Computed values

* ZnInGaO$_4$ (IGZO) (R3m), point defect As$_\text{O}$, ordered model, (1 Ga + 3 Zn)-coordinated O site, charge -1, no free-carrier scattering, 1e20 defects/cm³, averaged over directions: r2SCAN + T-matrix and Boltzmann transport (remark: this method missed its lab check on dopants that give free carriers; the defect's scattering is probably a little low; the change in the bonds probably reaches beyond the atoms calculated; the real, disordered material conducts heat much less well) lattice thermal conductivity at 200 K 26.6 W/(m K), lattice thermal conductivity at 400 K 12.8 W/(m K), lattice thermal conductivity at 600 K 8.57 W/(m K)
* the gas-phase dissociation 4-MeOC6H4NH2 → C6H6NO (SMILES Nc1ccc([O])cc1) + CH3, parent molecule: 4-methoxyaniline: CCSD(T)//ωB97X-D3(BJ) (remark: not checked against measurements) bond dissociation energy at 0 K 2.45 eV
* Si(100)-(2×1) with two F atoms per dimer, one at each end, C atom (bonded to 3 H and Al; one of 2 alike) of intact adsorbed AlMe2Cl, coverage 0.85 per nm²: PBEsol ΔSCF on r2SCAN+rVV10 geometries (remark: not checked against measurements; at best metastable, as a reacted form is lower) core-level C 1s binding-energy shift (relative to C bonded to 3 H and Al in gaseous AlMe2Cl) -0.86 eV
* reaction of HF with Al(OH)$_2$(H$_2$O)–SbH$_2$ (model compound for AlSb) that cleaves the Al–Sb linkage in aqueous solution, 3 further explicit waters, etchant at 1 mol/L, a path on which the metal first binds the new group: r2SCAN-D4/SMD//B3LYP-D4 (remark: this method missed its lab check; includes the metal's uptake of water; the metal may hold too few waters) Gibbs energy of the second intermediate relative to the separated reactants (with the bond broken and a new group other than water on the metal, 25 °C) -60.3 kJ/mol, Gibbs energy of the third transition state relative to the separated reactants (H transfer, 25 °C) -54.3 kJ/mol
* In substituting for one Si atom in the outermost layer of the Mo/Si-terminated tetragonal MoSi$_2$(110) surface, In relaxes off the site: r2SCAN+rVV10 on rescaled rev-vdW-DF2 geometries (remark: the same calculation in rev-vdW-DF2 missed its lab check on pure metals) substitution energy (In taken from gaseous InH3 minus 3/2 H2, Si returned to solid Si) -1.65 eV, segregation energy (from the like site 4.5 Å deep, negative if this site is favored) -1.95 eV
* amorphous In-Ga-O with In:Ga = 1:5, O atom (of a hydroxyl; neighbours Ga at 1.95 Å (which has 4 O), Ga at 2.24 Å (5 O), In at 2.24 Å (6 O); H at 0.995 Å; 0.99 Å from the defect) at interstitial H (charge +1; as a hydroxyl; nearest metals Ga at 2.4 Å, Ga at 2.5 Å, Ga at 2.6 Å, In at 2.8 Å and Ga at 2.8 Å), 1 eV broadening, energy scale calibrated to ZnO's measured peak: r2SCAN with half a core hole (remark: such values missed their lab check; a learned potential made the glass) onset of the O K-edge absorption (where the cross-section reaches 0.25 Mb) 533.83 eV, centroid of the O K-edge absorption (over 528 to 548 eV) 540.58 eV, peak energy of the O K-edge absorption (1st of 2 peaks) 538.1 eV, peak energy of the O K-edge absorption (2nd of 2 peaks) 541.6 eV
* amorphous Ga-Zn-O with Ga:Zn = 2:1, Zn atom (bonded to 4 O; 3.78 Å from the defect) at an O vacancy holding one H (charge +1; as H on metal; the missing O was bonded to 3 Ga; nearest metals Ga at 1.6 Å, Ga at 2.7 Å, Ga at 3.2 Å, Ga at 3.4 Å and Zn at 3.4 Å): DFT (r2SCAN) (remark: such values missed their lab check; a learned potential made the glass) quadrupole coupling C_Q of ⁶⁷Zn 24.6 MHz, field-gradient asymmetry η 0.52
* antipolar Pbca phase of HfO$_2$ with Sr and Mo substituted on 6.25% and 6.25% of the cation sites, respectively, stress-free, one quasi-random Hf28Sr2Mo2O64 cell: r2SCAN+rVV10 (remark: not checked against measurements) energy relative to the polar Pca21 phase -14.8 meV per formula unit
* Ge (germanium) (Fd$\bar{3}$m), ordered alloy with Be substituting for 1 of 16 Ge atoms, neutral Ge15Be cell of symmetry R3m, in tension along [111], other stresses relaxed: DFT (PBEsol) (remark: not checked against measurements; earlier instabilities weren't tested) ideal tensile strength (first peak of the true stress) 14.9 GPa, engineering tensile strain at the peak stress 21.1 %, change in the ideal tensile strength from the pure host's 10.0 %
* Ru(PhEt)(chd) adsorbed on Ru(0001) precovered with 7.5 CO per nm², 1.59 nm² cell, PhEt: ethylbenzene, chd: 1,3-cyclohexadiene: rev-vdW-DF2 net Bader charge on the adsorbate 0.38 e, work function change on adsorption -1.41 eV, highest harmonic wavenumber of the adsorbate 3111 cm-1
* cubic yttrium sesquioxide, Hf$_\text{Y}$-Si$_\text{Y}$ associate, in its lowest form at each charge: DD-r2SCAN (remark: not checked against measurements) relaxation volume (charge 0) -10.3 Å³, slope of the formation energy with tensile biaxial strain in the (001) plane (charge 0, minimum over orientations) 24 meV/%, slope of the formation energy with tensile biaxial strain in the (001) plane (charge 0, maximum over orientations) 151 meV/%, slope of the formation energy with tensile strain under uniaxial stress along [110] (charge 0, minimum over orientations) -45 meV/%, slope of the formation energy with tensile strain under uniaxial stress along [110] (charge 0, maximum over orientations) 140 meV/%
* bare Co(0001), surface Co atom (bonded to 9 Co, and to Al of the adsorbate; level with the adsorbate-free surface's top heavy atom) beside intact adsorbed AlMe2Cl, coverage 1.19 per nm²: r2SCAN ΔSCF on r2SCAN+rVV10 geometries (remark: its lab check passed, but had no case like this; partly dissociated, with a bond stretched by over 18%; at best metastable, as a reacted form is lower; about the mean of a spin-split line) core-level Co 2p3/2 binding-energy shift (relative to the substrate's own line) -0.03 eV, initial-state part of the Co 2p3/2 shift (relative to the substrate's own line) -0.09 eV, final-state (screening) part of the Co 2p3/2 shift (relative to the substrate's own line) 0.06 eV
* amorphous In-Ga-O with In:Ga = 2:1, O atom (bonded to 3 In and 1 Ga; 3.57 Å from the defect) at an O vacancy (charge 0; the missing O was bonded to 4 In; nearest metals In at 1.8 Å, In at 1.9 Å, In at 2.4 Å, In at 2.5 Å and Ga at 3.5 Å): DFT (r2SCAN) (remark: not checked against measurements; a learned potential made the glass; with the core hole its sign may differ) initial-state O 1s binding-energy shift (relative to its element's mean in the defect-free film) 0.11 eV, initial-state O 1s binding-energy shift (relative to the same atom without the defect) -0.05 eV
* amorphous La2O3, reaction La-O + H2O → La-OH + H-O of one molecule with one La-O bond, at one 2.35 Å bond picked as typical, with the attacked La bonded to 6 O, and the leaving O to 4 La at angles of 92°, 100° and 159° to the bond: PBE0-D3(BJ) on r2SCAN+rVV10 geometries (remark: the same calculation in r2SCAN+rVV10 missed its lab check on reaction energies; a learned potential made the glass; other bonds change too; the search is unsure in glasses with a metal; the molecule splits at another bond first; the attacked bond doesn't fully break) reaction energy (from the free gas and the empty glass, negative if favourable) -1.65 eV
* C (Fd-3m), N on C's site next to a vacancy of C, charge -1, C3v symmetry, atom: the defect's N, with 3 C as neighbours: DFT (r2SCAN) single-atom (Einstein) wavenumber (stiffest axis, with all other atoms held) 936 cm-1, single-atom (Einstein) wavenumber (middle axis, with all other atoms held) 932 cm-1, single-atom (Einstein) wavenumber (softest axis, with all other atoms held) 678 cm-1
* AlN (aluminium nitride), point defect Mo$_\text{Al}$, net spin 0 μB at charge +3 and 1 μB at charge +2: DFT (r2SCAN) (remark: such barriers missed their lab check, and real ones can be far lower) classical capture barrier from the configuration-coordinate curves (hole capture at charge +2) 0.00 eV, Marcus capture barrier (hole capture at charge +2) 0.00 eV
* clean (111) surface of rhodium, Si atom (bonded to 3 Rh of the surface) of intact adsorbed SiH2, coverage 1.01 per nm²: RPBE ΔSCF on r2SCAN+rVV10 geometries (remark: not checked against measurements; partly dissociated, with a bond stretched by over 18%; at best metastable, as a reacted form is lower) core-level Si 2p3/2 binding-energy shift (relative to Si bonded to 2 H in gaseous SiH2, after adding the adsorbate-free surface's work function) -4.24 eV
* gaseous RuOF3, name: trifluorooxoruthenium: binary-encounter-Bethe (BEB) theory on G0W0 levels//ωB97X-D3(BJ) (remark: not checked against measurements) electron-impact ionization rate coefficient (Maxwellian electrons, kT = 2 eV) 5.3e-17 m³/s, electron-impact ionization rate coefficient (Maxwellian electrons, kT = 3 eV) 6.7e-16 m³/s, electron-impact ionization rate coefficient (Maxwellian electrons, kT = 5 eV) 6.4e-15 m³/s, electron-impact ionization rate coefficient (Maxwellian electrons, kT = 10 eV) 4.5e-14 m³/s
* amorphous In-Ga-Zn-O (In:Ga:Zn = 1:4:1), O atom (bonded to 3 Ga; 3.06 Å from the defect) at an O vacancy holding one H (charge -1; as H on metal; the missing O was bonded to 3 Ga; nearest metals Ga at 1.7 Å, Ga at 1.7 Å, Ga at 1.7 Å, Ga at 3.5 Å and Ga at 3.7 Å): DFT (r2SCAN) (remark: such values missed their lab check; a learned potential made the glass; metals trap two of the electrons, and in HSE06 such forms are almost never as stable as charge +1; the sign means little, as η is near 1) quadrupole coupling C_Q of ¹⁷O -4.96 MHz, field-gradient asymmetry η 0.99
* gas-phase abstraction MoH2(EtCp)2 + CH3 → MoH2(cyclo[C(CHCH3)CHCHCHCH])(EtCp) + CH4: ωB97X-D3(BJ) reaction entropy at 298 K and 1 bar 1.6 J/(mol K), zero-point contribution to the reaction enthalpy 1.9 kJ/mol
* Pca2₁ ZrO$_2$ with Ca on 6.25% and Ta on 12.5% of the cation sites, stress-free, one quasi-random Zr26Ta4Ca2O64 cell, uniform polarization reversal with oxygen crossing the cation planes, through Pbcm: DFT (PBEsol) (remark: the same calculation in r2SCAN+rVV10 missed its lab check; real films switch at far lower fields) intrinsic coercive field from the path's steepest slope (forward) 15.2 MV/cm, intrinsic coercive field from the path's steepest slope (backward) 18.5 MV/cm
* α-aluminum(III) oxide (R$\bar{3}$c), Cl$_\text{O}$-Y$_\text{Al}$ associate, charge 0, spin 1/2, about C1 symmetry, nucleus: Al with 5 O at 1.78 to 2.03 Å and 1 Cl at 2.12 Å, 4.15 Å from the atom with the most spin: DD-PBE0 on HSE06 geometries (remark: this charge is never the stable one) quadrupole coupling eQVzz/h of ²⁷Al -7.21 MHz, net spin on the atom (in its Voronoi cell) 0.034 electrons
* amorphous SiO$_2$ surface model (OH coverage = 4.1 nm⁻²), band of the antisymmetric deformation of CH3 bonded to Si (4 modes per cell) at the reacting site after the step O-H* + SiMe3(NEt2) → O-SiMe2(NEt2)* + CH4, 1.5 nm² cell: DFT (PBEsol) (remark: not checked against measurements; one small patch, and a learned potential made the glass; the product may have lower forms) infrared intensity (per cell, field normal to the surface) 9.5 km/mol
* Nb (columbium) (Im$\bar{3}$m), Be solute: RPBE on r2SCAN geometries (remark: the same calculation in r2SCAN missed its lab check on differences between solutes) equilibrium activation energy of diffusion by vacancies, from its most stable site 3.12 eV
* Cu (copper) (Fm$\bar{3}$m), cleavage along a (100) plane doped with Cr at Cu sites, 3.92 Cr per nm² or 1 per 4 primitive cells of the plane, neutral cell, cut between atomic planes 1.79 Å apart: r2SCAN+rVV10 on r2SCAN geometries (remark: not checked against measurements) relaxed work of separation (both faces together) 3.97 J/m²
* amorphous Ga-Zn oxide (Ga:Zn = 5:1), O atom (bonded to 2 Ga and 1 Zn; to 3 Ga and 1 Zn without the defect; 3.19 Å from the defect) at an O vacancy holding one H (charge -1; as H on metal; the missing O was bonded to 3 Ga; nearest metals Ga at 1.9 Å, Ga at 2.0 Å, Ga at 2.5 Å, Ga at 2.9 Å and Zn at 3.0 Å): LAK on r2SCAN geometries (remark: such values missed their lab check; a learned potential made the glass; metals trap two of the electrons; includes a lasting rearrangement of the glass) quadrupole coupling C_Q of ¹⁷O 4.19 MHz
* interstitial O atom in the vicinity of the a-La$_2$O$_3$/a-SiO$_2$ interface, 4.4 Å into the amorphous La2O3 from interface 1, bonded to 2 La + 1 Si at charge +2, bonded to 2 La + 1 Si at charge -2: DFT (r2SCAN) (remark: one site in one model; includes a wider rearrangement of the stack; the defect moves or rebonds away from this site; its depth differs with its charge; the same calculation in HSE06 missed its lab check) effective correlation energy U (charge -1) -1.23 eV
* amorphous In-Zn oxide (In:Zn = 1:1), O atom (bonded to 4 In; 3.93 Å from the defect) at an O vacancy with one H 4.6 Å away (charge -1; as H on metal; the missing O was bonded to 3 In and 1 Zn; the metals nearest to the vacant site are In at 1.7 Å, In at 2.3 Å, In at 2.5 Å, In at 2.5 Å and Zn at 3.5 Å): LAK on r2SCAN geometries (remark: such values missed their lab check; a learned potential made the glass; it may ionize in a larger cell; metals trap two of the electrons, and in HSE06 such forms are almost never as stable as charge +1) quadrupole coupling C_Q of ¹⁷O -1.28 MHz
* GaP (gallium monophosphide), N$_\text{P}$-O$_\text{P}$ associate, charge 0, spin 1/2, about Cs symmetry, nucleus: Ga with 1 N at 2.05 Å and 2 P at 2.43 Å, with the most spin: hybrid DFT (HSE06) (remark: the isotropic part lacks core polarization) principal ⁶⁹Ga hyperfine value (smallest in size) 2263 MHz, principal ⁶⁹Ga hyperfine value (middle in size) 2271 MHz, principal ⁶⁹Ga hyperfine value (largest in size) 2498 MHz
* the gas-phase oxidative addition RhH(CO)3 + N2H4 → RhH(NH2)2(CO)3: ωB97X-D3(BJ) Hirshfeld charge on the Rh in the first reactant 0.07 e, N-N distance (reacting bond in the second reactant) 1.42 Å, N-N Mayer bond order (reacting bond in the second reactant) 1.08, Hirshfeld charge on the N at the reaction site in the second reactant -0.23 e
* SiO$_2$ on pseudomorphic Si$_{0.75}$Ge$_{0.25}$(001) with the in-plane lattice constant of Si, Si dangling bond (backed by two Si and one Ge, a model of the Pb1 centre) with As in place of the Si near the interface, 1.0 Å into the Si0.75Ge0.25 from interface 1: HISS (remark: one site in one model; not checked against measurements) passivation reaction energy (negative if exothermic) exchanging atoms with grey As and Si (Fermi level at mid-gap of Si0.75Ge0.25) -1.49 eV
* antipolar orthorhombic (Pbca) HfO2 with Mg on 3.12% of the cation sites, compensating vacancies on 1.56% of the O sites and uncompensated vacancies on 1.56% of the O sites, stress-free, one quasi-random Hf31MgO62 cell: DFT (r2SCAN) (remark: not checked against measurements) theoretical band gap (counting any defect levels) 2.06 eV